{"formula": "Si30C10O55H30 supercell representing OSG (SiCOH) with 1 terminal methyl per 3 Si", "case": "reaction Si-CH3 + H2S → Si-SH + CH4 of one molecule with one Si-CH3 bond, 3 typical bonds, averaged", "xc": "rev-vdW-DF2 on r2SCAN+rVV10 geometries", "remark": "the same calculation in r2SCAN+rVV10 missed its lab check on reaction energies; the glass is a bond-switching model", "ΔE_r (free gas + empty glass → reacted glass + free gaseous byproduct, < 0 if favorable) [eV]": -0.57}
{"formula": "hydroxylated (101) surface of α-cristobalite SiO2, 4.9 OH nm⁻², all single silanols", "case": "reaction O-Ru(C5H5)* + H2O → O-Ru(OH)* + CpH (co-reactant's ligand exchange; following O-H* + RuCp2 → O-Ru(C5H5)* + CpH; the grafted Ru is bonded to one O and one OH of the surface), surface cell area 1.63 nm²", "xc": "rev-vdW-DF2//r2SCAN+rVV10", "remark": "not checked against measurements; the product has a lower form", "reaction energy ΔE, separated reactants → separated products [eV]": 2.58, "reaction energy to the adsorbed product state, referenced to the separated reactants, before desorption [eV]": -0.06, "desorption energy of the gas-phase product [eV]": 2.65}
{"formula": "surface reaction CH2C(C)CH_ads → CH2CC_ads + CH_ads at the Al/Ru-terminated (110) surface of RuAl", "xc": "optB88-vdW//rev-vdW-DF2", "remark": "not checked against measurements", "reaction energy with each species adsorbed separately [eV]": -0.52}
{"formula": "dissociation of adsorbed cyclo[C(CH3)(SiI)CHCHCHCH] into adsorbed cyclo[C(CH3)(Si)CHCHCHCH] and adsorbed I on the Si-terminated (210) surface of HfSi (cell axes ordered b < c < a)", "xc": "optB88-vdW//rev-vdW-DF2", "remark": "not checked against measurements", "reaction energy with each species adsorbed separately [eV]": 0.21}
{"formula": "CHC(O)O + O → CC(O)O + OH reaction with all species adsorbed on Ir(100)", "xc": "r2SCAN+rVV10//rev-vdW-DF2", "remark": "not checked against measurements", "reaction energy with each species adsorbed separately [eV]": 0.21}
{"formula": "the reaction CoCl2* → CoCl* + Cl* on Si-terminated CoSi2(111) precovered with 10.8 H per nm²", "case": "1.12 nm² cell", "xc": "r2SCAN+rVV10//rev-vdW-DF2", "remark": "this method puts whole depositions too far uphill", "reaction energy with each species adsorbed separately [eV]": -0.34}
{"formula": "Si(100)-(2×1), with one Cl on each dimer atom", "case": "etch step (*Ge)(*Si)(*SiCl)SiCl + Cl(g) → (*Si)(*SiCl)SiCl2 + *Ge• (Cl• breaking the Si-Ge back bond, from the Si side; Ge in place of one of the site's Si neighbours), 1.18 nm² cell", "xc": "HSE06-D3(BJ)//r2SCAN+rVV10", "remark": "not checked against measurements; other bonds change too; without the halogen atom's spin-orbit coupling", "ΔE from the separated reactants to the product [eV]": -1.46}
{"formula": "glassy TiSi2O6", "case": "reaction Ti-O + NH3 → Ti-NH2 + H-O of one molecule with one Ti-O bond, lowest-lying among such bonds considered", "xc": "rev-vdW-DF2 on r2SCAN+rVV10 geometries", "remark": "the same calculation in r2SCAN+rVV10 missed its lab check on reaction energies; a learned potential made the glass; the search is unsure in glasses with a metal", "reaction energy relative to the gas-phase molecule and the pristine glass (negative = exothermic) [eV]": -0.76}
{"formula": "reaction Ni(CH3CH(CH3)NCHCHNC(CH3)CH3)(iPr-dad)* → Ni(iPr-dad)* + CH3CH(CH3)NCHCHNC(CH3)CH3* on Ni(111)", "case": "iPr-dad: 1,4-diisopropyl-1,4-diazabutadiene", "xc": "r2SCAN+rVV10//rev-vdW-DF2", "remark": "this method puts whole depositions too far uphill; its magnetic state may differ from rev-vdW-DF2's; close to its periodic image, so may depend on the cell's size", "reaction energy with each species adsorbed separately [eV]": 0.11}
{"formula": "hydroxylated rutile SnO2(110), with 4.7 terminal OH and 4.7 bridging OH per nm²", "case": "reaction O-H* + Hf(NMe2)4 → O-Hf(NMe2)3* + HNMe2 (first ligand exchange), 1.29 nm² cell", "xc": "HSE06-D3(BJ)//r2SCAN+rVV10", "remark": "not checked against measurements; sensitive to the slab's thickness", "reaction energy to the adsorbed product state, referenced to the separated reactants, before desorption [eV]": -2.24}
{"formula": "cyclo[C(CH3)(O)CHCHCHCH]* → (MeCp)* + O* on the Rh(100) surface", "xc": "r2SCAN+rVV10//rev-vdW-DF2", "remark": "not checked against measurements", "reaction energy with each species adsorbed separately [eV]": -0.79}
{"formula": "β-Si3N4(0001) surface with 6.0 Cl atoms and 6.0 NH groups per nm²", "case": "etch step (*N)2(*NH)SiCl + HF(g) + HF(g) → (*N)2SiClF + *NH2 + HF(g) (HF breaking the Si-N back bond (to *NH), with a second HF as the proton's relay), 1.50 nm² supercell", "xc": "HSE06-D3(BJ)//r2SCAN+rVV10 with a CCSD(T) cluster correction", "remark": "not checked against measurements; the path runs on past a lower adduct", "overall reaction energy (isolated reactants to isolated products) [eV]": 1.51, "E(adsorbed products) − E(separated reactants) [eV]": 1.28, "desorption energy E_des of the volatile product [eV]": 0.23}
{"formula": "(111) surface of germanium with every outermost atom terminated by a single hydrogen atom", "case": "etch step (*Ge)GeH2F → *GeF + GeH2(g) (GeH2 leaving), 1.25 nm² supercell", "xc": "RPBE//r2SCAN+rVV10", "remark": "r2SCAN+rVV10 missed its lab check on desorption", "ΔE_r (final state: separated products) [eV]": 1.74}
{"formula": "NH3* + Cl* → NH2* + HCl* on Ru(0001) predosed to 5.9 Cl per nm²", "case": "1.02 nm² surface supercell", "xc": "r2SCAN+rVV10//rev-vdW-DF2", "remark": "not checked against measurements", "reaction energy with each species adsorbed separately [eV]": 1.54}
{"formula": "bare hexagonal La2O3(0001)", "case": "ligand transfer O* + SOCl2 → O-SOCl* + Cl*, which hands Cl to a top La atom (originally bonded to 6 O), 1.20 nm² cell", "xc": "ωB97M-V//r2SCAN+rVV10", "remark": "not checked against measurements; the ligand ends on another atom", "ΔE_rxn (separated reactants → product, most favourable site found) [eV]": -3.12}
{"formula": "CF2C(O)CHC(CF)O* dissociating to CC(O)CHC(CF2)O* + F* on Al/Cu-terminated θ-CuAl2(101)", "xc": "optB88-vdW//rev-vdW-DF2", "remark": "not checked against measurements", "reaction energy with each species adsorbed separately [eV]": -2.30}
{"formula": "decomposition of Si2H6* to SiH3SiH2* + H* over silicon-terminated Mo3Si(110) with preadsorbed fluorine (17.7 atoms/nm²)", "case": "1.35 nm² surface supercell", "xc": "optB88-vdW//rev-vdW-DF2", "remark": "not checked against measurements; the surface itself rearranges; it may split as it lands; the layer rearranges into a higher form than its reference, and a lower one may exist; an adsorbed state may be short-lived", "reaction energy with each species adsorbed separately [eV]": 1.45}
{"formula": "reaction ZrCp2Cl2* + SiCl3* → ZrCp2Cl* + SiCl4* on Si-terminated ZrSi2(021) (axes c < a < b)", "xc": "RPBE//rev-vdW-DF2", "remark": "this method puts whole depositions too far uphill", "reaction energy with each species adsorbed separately [eV]": 0.56}
{"formula": "reaction Cu(hfac)(cod)* + H* → Cu(cod)* + Hhfac* on Al/Cu-terminated η2-CuAl(001) (axes b < c < a)", "case": "Hhfac: hexafluoroacetylacetone (enol), cod: 1,5-cyclooctadiene, hfac: hexafluoroacetylacetonate", "xc": "optB88-vdW//rev-vdW-DF2", "remark": "this method puts whole depositions too far uphill; an adsorbed state has a lower form, perhaps behind a barrier", "reaction energy with each species adsorbed separately [eV]": -0.18}
{"formula": "MgO (100) surface, no adsorbates", "case": "ligand transfer O* + PF5 → O-PF4* + F*, which hands F to a top Mg atom (originally bonded to 5 O), surface unit cell of 1.41 nm²", "xc": "HSE06-D3(BJ)//r2SCAN+rVV10", "remark": "not checked against measurements; a halogen has also taken the site of a surface O", "ΔE_rxn (separated reactants → product, most favourable site found) [eV]": -2.59}
{"formula": "GaAs(110) with one OH on each top Ga and one H on each top As", "case": "etch step *Ga + *AsH + HF(g) + NH3(g) → *Ga-F + *AsH-H + NH3(g) (HF splitting its H-F bond over Ga and AsH, with NH3 as the proton's relay), surface unit cell of 1.35 nm²", "xc": "r2SCAN+rVV10", "remark": "not checked against measurements; other bonds change too; the surface is metastable, as it has a lower form", "overall reaction energy, separated reactants to separated products [eV]": 0.79, "reaction energy to the adsorbed products, referenced to the separated reactants, excluding desorption [eV]": 0.01}
{"formula": "the reaction TaCp(NH)* → TaCpN* + H* on N-terminated ε-TaN(10-11)", "xc": "r2SCAN+rVV10//rev-vdW-DF2", "remark": "this method puts whole depositions too far uphill", "reaction energy with each species adsorbed separately [eV]": -0.71}
{"formula": "non-crystalline SiC hydrogenated to 42 at.% H (cell formula Si40C44H60)", "case": "reaction Si-Si + H2S → Si-SH + H-Si of one molecule with one Si-Si bond, at one 2.21 Å bond picked for a low transition state, with the attacked Si bonded to 1 H, 2 C and 1 Si, and the leaving Si to 3 C and 1 Si at angles of 88°, 100° and 115° to the bond", "xc": "rev-vdW-DF2 on r2SCAN+rVV10 geometries", "remark": "the same calculation in r2SCAN+rVV10 missed its lab check on reaction energies; the glass is a bond-switching model; other bonds change too; the attacked bond doesn't fully break", "reaction energy relative to the gas-phase molecule and the pristine glass (negative = exothermic) [eV]": 1.01}
{"formula": "F-terminated α-Al2O3(0001) (15.3 F/nm²)", "case": "ligand transfer F* + SiBr4 → Br* + SiFBr3, which hands Br to a top Al atom (originally bonded to 3 O and 3 F), surface unit cell of 1.37 nm²", "xc": "rev-vdW-DF2//r2SCAN+rVV10", "remark": "not checked against measurements; a surface atom is also pulled from its site; the product has a lower form", "overall reaction energy, separated reactants to separated products [eV]": 2.04, "desorption energy of the volatile product [eV]": 0.32}